According to PBEsol ΔSCF on r2SCAN+rVV10 geometries, an F atom (bonded to W; accepting 2 H bonds from O) of intact adsorbed WF6 on OH/NH-terminated β-Si3N4(0001) with 6.0 OH nm⁻² and 6.0 NH nm⁻² (coverage 0.67 × 10¹⁴ cm⁻²) (remark: not checked against measurements; the surface is metastable, as it has a lower form; a bond of the surface opens) has an EB(F 1s) − EB(F 1s, F bonded to W in WF6 gas) of -3.03 eV.
At the r2SCAN ΔSCF on r2SCAN+rVV10 geometries level, an F atom (bonded to Hf; accepting an H bond from O; one of 2 alike) of intact adsorbed HfF4 on amorphous Si2N2O terminated with 1.7 NH2, 3.4 OH and 3.4 NH per nm² (coverage 0.85 × 10¹⁴ cm⁻²) (remark: not checked against measurements; one small patch, and a learned potential made the glass; the surface is metastable, as it has a lower form) shows an EB(F 1s) − EB(F 1s, F bonded to Hf in HfF4 gas) of -2.75 eV, a F 1s CLS in the initial-state approximation, relative to F bonded to Hf in isolated HfF4 molecules of -1.52 eV and a final-state component ΔE_final of the F 1s shift from F bonded to Hf in HfF4 gas of -1.23 eV.
At the HSE06 ΔSCF on r2SCAN+rVV10 geometries level, an F atom (bonded to 2 Hf of the surface) of reacted MoF6 (split into F5Mo (on O) and F (on Hf)) on amine-functionalized monoclinic HfO2(001) bearing 3.8 bridging NH2 and 3.8 bridging OH groups per square nanometer (coverage 0.95 × 10¹⁴ cm⁻²) (remark: not checked against measurements; the surface is metastable, as it has a lower form; other products may be lower) shows an EB(F 1s) − EB(F 1s, F bonded to Mo in MoF6 gas) of -3.78 eV.
According to RPBE ΔSCF on r2SCAN+rVV10 geometries, an F atom (bonded to Ta; one of 3 alike) of intact adsorbed TaF5 on clean Si-Co-Si trilayer-terminated CoSi2(111) (coverage 0.91 × 10¹⁴ cm⁻²) (remark: not checked against measurements; partly dissociated, with a bond stretched by over 18%) has a ΔEB(F 1s) + Φ(adsorbate-free surface), relative to the average over 5 F bonded to Ta in gaseous TaF5 of -2.90 eV.
According to r2SCAN ΔSCF on r2SCAN+rVV10 geometries, an F atom (bonded to Al of the surface; one of 2 alike) of reacted ClF3 (split into Cl (on Al and Ru), F (on Al and Ru) and 2 × F (on Al)) on clean RuAl(110) (coverage 1.00 × 10¹⁴ cm⁻²) (remark: not checked against measurements; other products may be lower) has a ΔEB(F 1s) + Φ(adsorbate-free surface), relative to the average over 3 F bonded to Cl in gaseous ClF3 of -4.29 eV, an initial-state part of the F 1s shift (relative to F bonded to Cl in gaseous ClF3, a mean over 3 such atoms, after adding the adsorbate-free surface's work function) of -1.53 eV and a final-state (screening) part of the F 1s shift (relative to F bonded to Cl in gaseous ClF3, a mean over 3 such atoms, after adding the adsorbate-free surface's work function) of -2.76 eV.
According to r2SCAN ΔSCF on r2SCAN+rVV10 geometries, an F atom (in HF; bonded to H; accepting 2 H bonds from N, donating an H bond to N) of reacted ClF3 (split into ClF2 (with no bond to the surface) and F (on H)) on (0001) face of AlN with three quarters of its outermost aluminum atoms bound to NH2 and the remainder to NH3 (coverage 1.00 × 10¹⁴ cm⁻²) (remark: not checked against measurements; the slab has an unscreened polarization field; other products may be lower) has a core-level F 1s binding-energy shift relative to F bonded to Cl in gaseous ClF3, a mean over 3 such atoms of -5.69 eV, a F 1s initial-state CLS relative to the F bonded to Cl in the free ClF3 molecule, mean of 3 such atoms of -4.84 eV and a final-state (screening) contribution to the F 1s binding-energy shift relative to F bonded to Cl in gaseous ClF3, averaged over 3 such atoms of -0.85 eV.
At the RPBE ΔSCF on r2SCAN+rVV10 geometries level, an F atom (bonded to Ta of the surface; one of 2 alike) of reacted CF2 (split into C (on N and Ta) and 2 × F (on Ta)) on uncovered, distorted (100) face of TaN in its cubic phase (coverage 0.65 × 10¹⁴ cm⁻²) (remark: not checked against measurements; the thin slab distorts; the surface is metastable, as it has a lower form; the slab is probably too thin, so it may be 0.4 eV off; other products may be lower) shows a F 1s binding energy shift relative to F bonded to C in gas-phase CF2 (work function of the adsorbate-free surface added) of -7.93 eV.
At the r2SCAN ΔSCF on r2SCAN+rVV10 geometries level, an F atom (bonded to C; F-C 1.31 Å; one of 2 alike) of intact adsorbed hexafluorobutadiene on bare MgO(100) (coverage 0.71 per nm²) (remark: not checked against measurements; at best metastable, as a reacted form is lower) shows a F 1s chemical shift referenced to F bonded to C in gas-phase C4F6 (F–C 1.31 Å) of -2.00 eV, an initial-state part of the F 1s shift (relative to F bonded to C in gaseous C4F6, F-C 1.31 Å) of -1.26 eV and a final-state (screening) part of the F 1s shift (relative to F bonded to C in gaseous C4F6, F-C 1.31 Å) of -0.74 eV.
According to r2SCAN ΔSCF on r2SCAN+rVV10 geometries, an F atom (bonded to Ta, and to Ru of the surface; one of 3 alike) of intact adsorbed TaF5 on bare Ru(0001) (coverage 0.99 per nm²) (remark: not checked against measurements) has a ΔEB(F 1s) + Φ(adsorbate-free surface), relative to the average over 5 F bonded to Ta in gaseous TaF5 of -3.62 eV, an initial-state part of the F 1s shift (relative to F bonded to Ta in gaseous TaF5, a mean over 5 such atoms, after adding the adsorbate-free surface's work function) of -0.56 eV and a final-state (screening) part of the F 1s shift (relative to F bonded to Ta in gaseous TaF5, a mean over 5 such atoms, after adding the adsorbate-free surface's work function) of -3.06 eV.
At the all-electron r2SCAN ΔSCF on r2SCAN+rVV10 geometries level, an F atom (bonded to C; one of 2 alike) of gaseous difluorocarbene (CF2) (isolated molecule) shows an EB(F 1s) − EB(F 1s, F bonded to H in HF gas) of 1.17 eV.
At the PBEsol ΔSCF on r2SCAN geometries level, the F–Mg complex (F_O–Mg_Ti) in rutile (TiO2) (charge -1, atom: F with 1 Mg at 2.01 Å, 2 Ti at 2.09 to 2.11 Å and 1 O at 2.59 Å, part of the defect) (remark: such values missed their lab check, which had only other elements) shows a F 1s core-level binding energy shift relative to substitutional F on the O site in charge state +1 of -0.01 eV.
According to r2SCAN ΔSCF on r2SCAN+rVV10 geometries, an F atom (bonded to Ga of the surface) of the adsorbed product of the step WF6 → WF5* + F* on clean GaN(10-10) (coverage 1.01 × 10¹⁴ cm⁻²) (remark: not checked against measurements; the product may have lower forms) has an EB(F 1s) − EB(F 1s, F bonded to W in WF6 gas) of -4.59 eV, a F 1s CLS in the initial-state approximation, relative to F bonded to W in isolated WF6 molecules of -3.33 eV and a final-state component ΔE_final of the F 1s shift from F bonded to W in WF6 gas of -1.26 eV.